gallium arsenide (GaAs), Fe at an interstitial site, charge +1, spin 3/2, about C3v symmetry, nucleus: Ga with 4 As at 2.39 to 2.50 Å and 1 Fe at 2.62 Å, 2.62 Å from the atom with the most spin | HSE06 | N↑ − N↓ in the atom's Voronoi cell: -0.001 electrons | site-projected net spin of s character (PAW sphere): -0.004 electrons | l = 1 component of the spin population in the atom's PAW sphere: -0.003 electrons | integrated d spin density inside the atomic PAW sphere: 0.007 electrons
GaAlAs2 (P-4m2) with O on 1.56% of the As sites (3.4×10²⁰ cm⁻³), ordered alloy, periodic array of neutral dopants, at the undoped r2SCAN lattice, site symmetry mm2, no spin-orbit coupling | r2SCAN (remark: not checked against measurements; another form is close in energy, and other methods may prefer it) | computed Ē_IB,maj − E_VBM of the lowest in-gap impurity band: 0.80 eV | computed E_min(IB, majority spin) − E_VBM for the lowest in-gap impurity band: 0.50 eV | computed top of the lowest majority-spin impurity-derived gap band above E_v: 0.90 eV | occupied fraction of the lowest majority-spin defect band in the energy gap: 98 % | PDOS weight on O of the lowest majority-spin in-gap impurity state: 8 % | share on O's neighbours of the lowest majority-spin impurity band in the gap: 41 %
F-for-O substitution in amorphous In-Ga oxide with 1 In to every 1 Ga, at an O site originally bonded to Ga at 1.84 Å, Ga at 1.84 Å, In at 2.18 Å, Fermi level at the conduction band minimum, against ½F2 and ½O2 | r2SCAN (remark: a learned potential made the glass; not checked against measurements; one site in one model; includes a lasting rearrangement of the glass) | defect formation energy, q = +1: -0.56 eV
Ru(0001) surface with a monolayer of hydrogen adsorbed at fcc hollow sites, O atom (in a molecule with no bond to the surface; bonded to C and Hf; O-C 1.39 Å, O-Hf 1.90 Å) of intact adsorbed Hf(OMe)4, coverage 0.99 per nm² | PBEsol ΔSCF on r2SCAN+rVV10 geometries (remark: its lab check passed, but had no case like this; the hole is probably overscreened in this small cell) | O 1s core-level binding energy relative to E_F (calibrated against one experimental peak): 532.34 eV
GaN(0001) with a 3:4 F:top-layer Ga ratio, after substitution of 1.9 N nm⁻² by 3 F apiece, reaction N(surface) + 3/2 F2(g) → 3 F(surface) + 1/2 N2(g), 1.05 nm² cell | rev-vdW-DF2//r2SCAN+rVV10 (remark: not checked against measurements; the polar slab has an unscreened field) | average ΔE of reaction over the coverage range from zero to the present coverage: -9.62 eV
HCHO adsorbed on Mo(110) precovered with 1.1 PhMe per nm², 1.75 nm² cell | optB88-vdW//rev-vdW-DF2 (remark: the same calculation in rev-vdW-DF2 missed its lab check on clean surfaces; the clean surface's cell may differ in width) | ΔΔE_ads vs. clean surface (positive = weaker binding): -0.01 eV
clean (100) surface of TiN, C atom (in C9H24N3Zr; bonded to 3 H and N; one of 3 alike) of the adsorbed product of the step Zr(NEtMe)4 → Zr(NEtMe)3* + NEtMe*, coverage 0.86 per nm² | PBEsol ΔSCF on r2SCAN+rVV10 geometries (remark: its lab check passed, but had no case like this; the product may have lower forms; the hole is probably overscreened in this small cell) | C 1s core-level binding energy relative to E_F (calibrated against one experimental peak): 286.49 eV
amorphous Ga-Zn oxide (Ga:Zn = 1:1), O atom (bonded to 1 Ga and 2 Zn; 2.90 Å from the defect) at an O vacancy holding one H (charge -1; as H on metal; the missing O was bonded to 2 Ga and 1 Zn; nearest metals Zn at 1.7 Å, Ga at 1.7 Å, Ga at 2.1 Å, Zn at 3.4 Å and Ga at 3.5 Å) | HSE06 on r2SCAN geometries (remark: such values missed their lab check; a learned potential made the glass; metals trap two of the electrons) | ¹⁷O QCC (C_Q): 5.08 MHz
indium cluster containing 4 atoms, supported on rhodium(111), unreacted with the surface | r2SCAN+rVV10 (remark: this method missed its lab check; the slab's magnetism may be an artefact) | energy of the non-flat (heaped or upright) geometry referenced to the flat-lying geometry: 1.37 eV
MoS2 (2H polytype, P63/mmc) containing 5.8×10²⁰ V atoms per cm³ on 3.12% of its Mo lattice sites, bulk layered crystal, periodic array of neutral dopants, at the undoped r2SCAN+rVV10 lattice, no spin-orbit coupling | r2SCAN on r2SCAN+rVV10 geometries (remark: not checked against measurements) | E_C,K − E_CBM (undoped host): 0.064 eV | change on doping in the energy of the conduction valley at K relative to the band edge: -0.018 eV
β-gallium oxide (space group C2/m), complex formed by Ca replacing Ga and F replacing O, charge 0, on the O site with 3 Ga at 1.84 to 1.94 Å and the Ga site with 6 O at 1.94 to 2.07 Å | r2SCAN | QTAIM charge of a single O atom 3.0 Å away from the defect centre: -1.30 e | QTAIM charge of a single O atom 3.1 Å away from the defect centre: -1.31 e | QTAIM charge of a single O atom 3.4 Å away from the defect centre: -1.32 e | QTAIM charge of a single O atom 3.6 Å away from the defect centre: -1.28 e | avg. Bader charge (3 O sites, 3.7 Å from defect center): -1.30 e
atomic Cl on Mo3Si(110), Si termination, precovered by 17.7 Si per nm², 1.35 nm² cell | rev-vdW-DF2 (remark: this method missed its lab check on clean surfaces; the search may have missed a lower arrangement of the layer) | adsorption energy E_ads (negative = bound): -3.58 eV | ΔΔE_ads vs. clean surface (positive = weaker binding): -0.24 eV
the reaction TiF4* + Si* → TiF3* + SiF* on Si/Ti-terminated Ti5Si3(0001) | rev-vdW-DF2 (remark: the program warned about an electronic state; a lower path, on which other bonds change too, may exist) | Ti-F bond length in the transition state (breaking bond): 2.02 Å | F-Si bond length in the transition state (forming bond): 2.00 Å | modulus of the imaginary harmonic frequency of the transition structure on a rigid slab: 132 cm-1 | net Bader charge of the adsorbate at the transition state: -1.00 e | zero-point vibrational energy correction to the forward reaction barrier: -0.04 eV
3C-silicon carbide (space group F-43m), Fe replacing Si, 3C polytype, charge -1, spin 5/2, about Td symmetry, nucleus: Si with 4 C at 1.88 to 1.89 Å, 4.35 Å from the atom with the most spin, mean of 6 alike | DD-PBE0 on HSE06 geometries (remark: the isotropic part lacks core polarization) | Si-29 contact hyperfine constant: -0.17 MHz | A_dip(²⁹Si) (A∥ = A_iso + 2A_dip): -0.18 MHz
aluminum nitride (AlN), complex formed by Ga replacing Al and O replacing N, charge 0, spin 1/2, about Cs symmetry, nucleus: N with 3 Al at 1.87 to 1.89 Å and 1 Ga at 1.96 Å, 1.96 Å from the atom with the most spin, mean of 2 alike | HSE06 (remark: this charge is never the stable one) | ¹⁴N principal hyperfine coupling constant (smallest in magnitude): 21.5 MHz | intermediate-magnitude principal value of the ¹⁴N hyperfine tensor: 21.6 MHz | largest-magnitude principal component of the nitrogen-14 hyperfine interaction: 28.8 MHz | part of the ¹⁴N hyperfine constant a_iso due to core-electron spin polarization: -1.85 MHz
amorphous In-Zn oxide (In:Zn = 5:1), O atom (bonded to 4 In at 2.10 to 2.27 Å), defect-free, quenched sample 4 | HSE06 on r2SCAN geometries (remark: such values missed their lab check; a learned potential made the glass) | ¹⁷O QCC (C_Q): 2.60 MHz
Si-doped AlN (P63mc, 2.78% of Al sites substituted, 1.3×10²¹ cm⁻³), periodic array of neutral dopants, at the undoped r2SCAN lattice, site symmetry m, no spin-orbit coupling | r2SCAN (remark: not checked against measurements; another form is close in energy, and other methods may prefer it) | computed energy gap between the highest occupied and lowest unoccupied bands of the doped cell on the k-point mesh: 0.506 eV
monoclinic HfO2 (space group P21/c), Nb on Hf's site next to interstitial O, charge -2, spin 1/2, about C1 symmetry, nucleus: Hf with 7 O at 2.03 to 2.33 Å, 3.41 Å from the atom with the most spin | PBEsol on HSE06 geometries (remark: hardly checked against measurements for such a metal; the isotropic part lacks core polarization) | Hf-177 isotropic HFCC: 9.96 MHz | dipolar ¹⁷⁷Hf hyperfine coupling constant T (A∥ = a_iso + 2T): 0.38 MHz
hafnium silicate (HfSiO4) (space group I4_1/amd), C at an interstitial site, in the lowest form on its migration path | HSE06 (remark: a rival form or path lies close; not checked against measurements) | algebraically smallest eigenvalue of P_ij, the elastic dipole tensor, in the +4 charge state with E_F at the valence-band edge (positive if the crystal expands): 9.0 eV | intermediate principal value of the elastic dipole tensor (positive = expansive) for charge state +4, Fermi level at the VBM: 13.3 eV | largest principal elastic dipole component, q = +4, Fermi level referenced to and set at the VBM (positive sign for lattice dilation): 23.0 eV
amorphous GaZnO_x (Ga/Zn = 5/1), O atom (bonded to 3 Ga; 2.73 Å from the defect) at an O vacancy holding one H (charge -1; as H on metal; the missing O was bonded to 2 Ga and 1 Zn; nearest metals Ga at 1.6 Å, Ga at 1.6 Å, Zn at 2.3 Å, Ga at 2.9 Å and Ga at 3.1 Å) | LAK on r2SCAN geometries (remark: such values missed their lab check; a learned potential made the glass; metals trap two of the electrons) | ¹⁷O QCC (C_Q): 5.39 MHz
amorphous 3:2:1 indium-gallium-zinc oxide, O atom (bonded to 1 In and 2 Ga at 1.81 to 2.09 Å), defect-free, quenched sample 4 | r2SCAN (remark: such values missed their lab check; a learned potential made the glass) | ¹⁷O QCC (C_Q): 6.41 MHz | η_Q: 0.42
ZrF4 in the amorphous phase, reaction Zr* + F* + HNMe2(g) → Zr(NMe2)* + HF(g) at a top Zr atom (originally bonded to 6 F), 1.39 nm² cell | ωB97M-V//r2SCAN+rVV10 (remark: not checked against measurements; one site of one small amorphous model) | ΔE_rxn for the ligand-uptake step: 0.75 eV
BN, recoiling B atom, hexagonal BN structure, bonded to 3 N, 192-atom cell at 0 K, at r2SCAN+rVV10's lattice, kicked along [-0.54 -0.46 1 0.4], 43° from pointing at a bonded neighbour, on a line that passes 0.8 Å from the B atom 5.0 Å ahead | r2SCAN molecular dynamics (remark: not checked against measurements) | stored energy of the relaxed damage for a recoil energy of 35.7 eV: 15.40 eV
monoclinic ZrO2 (space group P21/c), F on O's site next to Sr on Zr's site, charge 0, spin 1/2, on the O site with 3 Zr at a mean 2.09 Å, about C1 symmetry, nucleus: Zr with 7 O at 1.99 to 2.37 Å, 2.12 Å from the atom with the most spin | PBEsol on HSE06 geometries (remark: this charge is never the stable one; the isotropic part is numerically unsure by about 3 MHz; the isotropic part lacks core polarization) | a_iso(⁹¹Zr): 9.40 MHz